Calculated properties

| Formula | Space group | Case | Theory | Remark | Result | measured |
|---|---|---|---|---|---|---|
| In$_{5}$Ga$_{2}$Sb$_{3}$As$_{4}$ | R3m, #160 | -2.4% [0001] uniaxial strain | GGA-PBEsol | - | elastic strain energy 4.434 meV per atom; stress along the uniaxial loading direction (positive for tension) -2.002 GPa | - |
| ZrSn$_{2}$S$_{5}$Se | P3m1, #156 | -0.8% biaxial strain parallel to (0001) | HSE06+D3(BJ) | - | calculated lowest direct band-gap energy E$_{dir}$ 1.758 eV; elastic strain energy 1.523 meV per atom; avg. in-plane stress (+ = tension) -1.407 GPa | - |
| CsKS | P4$_{2}$/mmc, #131 | - | r²SCAN | without LO-TO splitting | highest Γ-point phonon frequency 179 cm⁻¹ | - |
| CuGa$_{3}$As$_{2}$Te$_{2}$ | P$\bar{4}$m2, #115 | +0.5% biaxial strain parallel to (110) | r²SCAN | - | a 4.120 Å; cell length c 11.82 Å; D$_{calc}$ 5.608 g/cm^3; avg. NN distance r$_{NN}$ 2.505 Å; shortest Cu–neighbor distance in the first coordination shell 2.544 Å; longest Cu–neighbour distance in the first coordination sphere 2.544 Å | - |
| TiCu$_{2}$Al | Fm$\bar{3}$m, #225 | +3% [110] uniaxial strain | vdW-DF2 | - | softest optical mode frequency at q = 0 (negative if unstable) 124.7 cm⁻¹ | - |
| RbIO$_{3}$ | Pmn2$_{1}$, #31 | lattice parameters set to CsIO$_{3}$ values | r²SCAN | - | onset of the high-absorption region (α ≥ 10/μm) 4.075 eV; optical reflectance for 589 nm light 9.700 %; RI at 589 nm 1.905; optical constant k at λ = 589 nm 0.000; RI at 193 nm 1.736; optical constant k at λ = 193 nm 0.769 | - |
| LaCuMnGe$_{2}$ | I$\bar{4}$m2, #119 | - | PET-OMat-S (machine-learned potential) | - | average volume per atom 18.9 Å3/atom | - |
| Zr$_{3}$NiN | Cmcm, #63 | - | PET-OMat-S (machine-learned potential) | - | enthalpy of formation -0.98 eV atom⁻¹ | - |
| InB$_{3}$As$_{2}$Sb$_{2}$ | P$\bar{4}$m2, #115 | lattice parameters set to InB$_{3}$P$_{2}$Sb$_{2}$ values | AM05 | - | electronic DOS in a window of about ±0.2 eV centered on the Fermi energy 0.048 states/eV per atom | - |
| ordered WSe$_{0.75}$S$_{0.25}$Te | Cm, #8 | - | rVV10 | doubtful | CBM effective mass 0.67 m_0 | - |
| MnPtO$_{4}$ | I4$_{1}$md, #109 | - | PBEsol+DMFT | - | largest screened d-shell local moment in the paramagnetic phase 2.941 μ_B; maximum equal-time d-shell moment 3.135 μ_B | - |
| ordered Sn$_{0.375}$Si$_{0.625}$ | R3m, #160 | - | DFT-LDA | - | electronic DOS in a window of about ±0.2 eV centered on the Fermi energy 0.173 states/eV per atom | - |
| ordered Cd$_{0.4}$Zn$_{0.6}$S$_{0.8}$Se$_{0.2}$ | I$\bar{4}$m2, #119 | - | MACE-MPA-0+D3(BJ) (machine-learned potential) | - | average volume per atom 22.2 Å3/atom | - |
| w-BN | P6$_{3}$mc, #186 | +2.4% [11$\bar{2}$0] uniaxial strain | HSE | - | calculated E$_{gap}$ 6.52 eV | unstrained BN (hexagonal, P63/mmc): band gap = 5.9 eV |
| VSe$_{2}$ | R$\bar{3}$m, #166 | - | r2SCAN+D3(BJ) | - | softest optical mode frequency at q = 0 (negative if unstable) 127.1 cm⁻¹ | - |
| Sc$_{6}$Sn$_{2}$SiTe$_{3}$ | C2/m, #12 | under 1 GPa pressure | GGA-PBEsol | - | softest optical mode frequency at q = 0 (negative if unstable) 64.91 cm⁻¹ | - |
| Nb$_{3}$Cu$_{2}$ | I4/mmm, #139 | - | GGA-PBEsol | without LO-TO splitting | highest Γ-point phonon frequency 254 cm⁻¹ | - |
| Fe$_{3}$Co$_{4}$Ga | P4/mmm, #123 | - | WC | - | calculated E$_{gap}$ 0.00 eV | - |
| NaBr$_{3}$ | P$\bar{1}$, #2 | - | optB86b-vdW | doubtful | hole eff. mass (directional harmonic avg.) 4.019 m_0 | - |
| BaLaPd2P2 | P-3m1 | at 1.5 GPa | GGA-PBEsol | without LO-TO splitting | highest Γ-point phonon frequency 300 cm⁻¹ | - |
| Au$_{3}$SbSe$_{4}$ | I$\bar{4}$2m, #121 | - | HSE | - | calculated E$_{gap}$ 0.00 eV | - |
| K$_{2}$GeClBr$_{3}$ | Immm, #71 | lattice parameters set to Rb$_{2}$GeClBr$_{3}$ values | HSE | - | softest optical mode frequency at q = 0 (negative if unstable) -137.7 cm⁻¹ | - |
| ordered Sr$_{2}$Ge$_{0.5}$Sn$_{0.5}$ | R$\bar{3}$m, #166 | - | GGA-PBEsol | - | bulk elastic modulus 28 GPa | - |
| ordered Ga$_{0.5}$Al$_{0.5}$N | R$\bar{3}$m, #166 | under 4.5 GPa pressure | mBEEF | - | average volume per atom 8.6 Å3/atom | - |